Calculated properties

optB88-vdW//rev-vdW-DF2 gives the reaction 5 Ni(CH2CHCH2)2(g) + 3/2 [AlCl3]2(g) → Ni5Al3(s) + 11/2 C2H4(g) + 19/2 C2H2(g) + 9 HCl(g) (remark: this method missed its lab check, putting depositions too far uphill) an electronic reaction energy of 25.71 eV, a reaction free energy with each gas at 1 bar (200 °C) of 11.53 eV, a reaction free energy with each gas at 1 bar (300 °C) of 8.93 eV and a reaction free energy with each gas at 1 bar (400 °C) of 6.33 eV.
r2SCAN+rVV10 predicts that SiH3(NiPr2) on clean α-Al2O3(0001) (coverage 0.73 per nm², intact) (remark: at best metastable, as a reacted form is lower in r2SCAN+rVV10) has a net Bader charge on the adsorbate of 0.00 e and a vacuum level shift on adsorption of -0.57 eV.
rev-vdW-DF2 predicts that the reaction Ru(Me-amd)2(CO)2* → Ru(CH3NC(CH3)NCH2)(Me-amd)(CO)2* + H* on Ru(10-15) (Me-amd: N,N'-dimethylacetamidinate) (remark: this method missed its lab check; DFT didn't follow the whole path) has an activation barrier from the adsorbed reactant of 0.73 eV and an energy of the transition state relative to the gas-phase reactant of -4.94 eV.
LAK on r2SCAN geometries predicts that an O atom (bonded to 3 In and 1 Zn; 2.66 Å from the defect) at an O vacancy holding one H (charge +1; as H on metal; the missing O was bonded to 2 Ga and 1 Zn; nearest metals Ga at 1.8 Å, Ga at 2.0 Å, Zn at 2.7 Å, Zn at 2.9 Å and Zn at 3.2 Å) in InGaZnO4 quenched into the amorphous state at 3 K ps⁻¹ (remark: such values missed their lab check; a learned potential made the glass) has a quadrupole coupling C_Q of ¹⁷O of -1.38 MHz.
harmonic transition-state theory on RPBE//rev-vdW-DF2 gives CCCC(ads) → 2 C2(ads) on Rh(211) a log10 of the forward rate constant in s⁻¹ (200 °C) of 5.8, a log10 of the forward rate constant in s⁻¹ (300 °C) of 7.2, a log10 of the forward rate constant in s⁻¹ (400 °C) of 8.1 and a log10 of the backward rate constant in s⁻¹ (300 °C, per site at unit coverages) of 0.2.
PBEsol predicts that an ordered alloy with tin at a site fraction x = 1/16 on the silicon sublattice of Si (silicon) in Fd-3m (neutral Si15Sn cell of symmetry F-43m, in shear on (111) along [11-2], other stresses relaxed) has a true shear stress (at 1.4% shear strain) of 0.68 GPa, a true shear stress (at 3.5% shear strain) of 1.63 GPa, a true shear stress (at 7% shear strain) of 2.96 GPa, a true shear stress (at 10.5% shear strain) of 4.02 GPa, a true shear stress (at 14% shear strain) of 4.76 GPa and a true shear stress (at 17.5% shear strain) of 5.24 GPa.
PBEsol on rescaled r2SCAN geometries predicts that a freestanding (100) thin film (t = 1.1 nm) of Mo (molybdenum) in Im-3m (7 atomic layers, with 10.1 H atoms/nm² adsorbed in an ordered layer on the top face) has a density of states at the Fermi level (per atom of the conductor) of 0.885 states/(eV atom).
TASK on r2SCAN+rVV10 geometries gives a shorted capacitor of polar (Pca21) Hf0.5Zr0.5O2 (111) between Ru(0001) electrodes (6 cation planes thick, ordered alloy, hcp Ru strained to fit the film, abrupt single-domain model, polarization counted from cubic fluorite, with 1/4 O removed for each outermost cation at its top interface, polarized toward the top interface) (remark: the same calculation in HSE06 missed its lab check) an electron barrier (interface that the polarization points away from) of 2.16 eV, an electron barrier (interface that the polarization points toward) of 2.22 eV, a hole barrier (interface that the polarization points away from) of 3.16 eV and a hole barrier (interface that the polarization points toward) of 3.10 eV.
HSE06 on r2SCAN+rVV10 geometries predicts that Y-substituted wurtzite AlN (16.7% cation-site substitution) ((0001) film at +1% biaxial strain, one quasi-random Al40Y8N48 cell) (remark: this method missed its lab check) has a calculated band gap (counting any defect levels) of 4.58 eV.
r2SCAN predicts that SiO2 (silica) in P3_121 (α-quartz structure, in uniaxial strain normal to (11-20), lateral lattice held) has a true tensile stress (at 1.2% tensile strain) of 1.06 GPa, a true tensile stress (at 3% tensile strain) of 2.69 GPa, a true tensile stress (at 6% tensile strain) of 5.81 GPa, a true tensile stress (at 9% tensile strain) of 9.71 GPa, a true tensile stress (at 12% tensile strain) of 14.5 GPa and a true tensile stress (at 15% tensile strain) of 20.3 GPa.
HSE06-D3//r2SCAN+rVV10 gives MgCp2 adsorbed on amorphous Si3N4 with 4.3 NH2 and 4.3 NH per nm² (coverage 0.86 per nm², intact) (remark: not checked against measurements; partly dissociated, with a bond stretched by over 18%; one small patch, and a learned potential made the glass; the surface is metastable, as it has a lower form) an adsorption energy (negative if bound) of -1.44 eV.
transition-state theory on PBE0-D3(BJ) on r2SCAN+rVV10 geometries gives one CO2 molecule in organosilicate glass (SiCOH) with CH2 as a quarter of its bridges (modelled as Si32C16O48H32) (remark: not checked against measurements; the glass is a bond-switching model; uncertain by an order of magnitude or more; a real film may be far more permeable; in some cells a lower path may be missing) a log10 of the permeability in mol/(m s Pa) (dilute gas, 200 °C, median over 5 cells) of -20.6 and a log10 of the permeability in mol/(m s Pa) (dilute gas, 400 °C, median over 5 cells) of -18.9.